Simulation summary

PbMnTeO6 [P312, No. 149]
functional: r2SCAN+U
calculated least direct gap: 2.13 eV
calculated band gap with spin-orbit coupling: 1.65 eV

SrPdGeO5 [C2/c, No. 15]
functional: HSE06 hybrid DFT
calculated least direct gap: 1.50 eV
calculated band gap with spin-orbit coupling: 1.46 eV
calculated least direct gap with spin-orbit coupling: 1.52 eV